Simulation summary

compound & symmetry & system & method & remark & result \\
\hline
extra K atom in organosilicate glass (SiCOH) with CH$_2$ as a quarter of its bridges & - & charge +1, Fermi level at mid-gap, mean over cells' lowest sites & PBEsol on r²SCAN geometries & not checked against measurements; the glass is a bond-switching model & solution energy relative to bulk K -1.42 eV; solution energy relative to an isolated K atom -2.35 eV \\
trigonally bonded (sp²) a-BN & - & one HF molecule, at one cell's lowest site, centred 2.67 Å from the nearest atom of the undisturbed glass, closest contact H to N 1.68 Å & rev-vdW-DF2 on r²SCAN+rVV10 geometries & not checked against measurements; the glass is a bond-switching model; for the intact gas, which may also react with the glass & solution energy (relative to the free gas, negative if bound) -0.52 eV \\
Co (cobalt) & Fm$\bar{3}$m & interstitial B ($\mathrm{B_{i}}$), ferromagnetic, most stable site, B next to 6 Co, B taken from α-rhombohedral B & PBEsol on rescaled RPBE geometries & the same calculation in RPBE missed its lab check on heats of solution & solution energy without ZPE correction 0.19 eV \\
Cu & Fm-3m & interstitial B, most stable site, B next to 6 Cu, B taken from B2H6 with release of H2 & r²SCAN+rVV10 on rescaled r²SCAN geometries & the same calculation in r2SCAN missed its lab check on heats of solution & solution energy without ZPE correction 1.79 eV; solution energy including r2SCAN zero-point energy 1.46 eV \\
glassy InGaZnO$_4$ & - & one He atom, at one cell's lowest site, centred 1.35 Å from the nearest atom of the undisturbed glass, closest contact He to O 2.55 Å & r²SCAN+rVV10 & not checked against measurements; a learned potential made the glass; bonds of the glass change & solution energy (relative to the free gas, negative if bound) 0.24 eV; zero-point correction to the dissolution energy 0.05 eV \\
Mo3Al & Pm-3n & interstitial H, most stable site, H taken from H2 gas & PBEsol on rescaled r²SCAN geometries & not checked against measurements & solution energy without ZPE correction 0.30 eV; solution energy including r2SCAN zero-point energy 0.39 eV \\
amorphous SiOC (9 at.% C, no H, modeled as Si$_{42}$C$_{10}$O$_{64}$) & - & one HCl molecule, at one cell's lowest site, centred 2.96 Å from the nearest atom of the undisturbed glass, closest contact H to O 1.70 Å & PBE0-D3(BJ) on r²SCAN+rVV10 geometries & not checked against measurements; the glass is a bond-switching model; for the intact gas, which may also react with the glass & solution energy (relative to the free gas, negative if bound) -0.54 eV \\
Ir atom dissolved interstitially in amorphous Si$_3$N$_4$ & - & charge +2, Fermi level at mid-gap, mean over cells' lowest sites & PBEsol on r²SCAN geometries & not checked against measurements; a learned potential made the glass; the guest binds to a flaw of the glass in some cells & solution energy relative to bulk Ir 4.06 eV; solution energy relative to an isolated Ir atom -4.32 eV \\
organosilicate glass (SiCOH) with CH2 as a quarter of its bridges (modelled as Si32C16O48H32) & - & one CO2 molecule, at one cell's lowest site, centred 3.02 Å from the nearest atom of the undisturbed glass, closest contact O to H 2.64 Å & r²SCAN on r²SCAN+rVV10 geometries & not checked against measurements; the glass is a bond-switching model & solution energy (relative to the free gas, negative if bound) -0.18 eV \\
an extra Sb atom in organosilicate glass (SiCOH) with two methyl groups to three Si & - & charge +2, Fermi level at mid-gap, mean over cells' lowest sites & DD-PBE0 on r²SCAN geometries & not checked against measurements; the glass is a bond-switching model & solution energy relative to an isolated Sb atom 2.38 eV \\
SiN:H (amorphous, H content 20 at.%, model Si$_{44}$N$_{62}$H$_{26}$) & - & one CO2 molecule, at one cell's lowest site, centred 1.85 Å from the nearest atom of the undisturbed glass, closest contact O to H 2.11 Å & r²SCAN on r²SCAN+rVV10 geometries & not checked against measurements; the glass is a bond-switching model; for the intact gas, which may also react with the glass & solution energy (relative to the free gas, negative if bound) 0.74 eV \\
Ru atom dissolved interstitially in amorphous Al$_2$SiO$_5$ & - & charge -1, Fermi level at mid-gap, mean over cells' lowest sites & HSE06 on r²SCAN geometries & not checked against measurements; a learned potential made the glass & solution energy relative to an isolated Ru atom -0.45 eV \\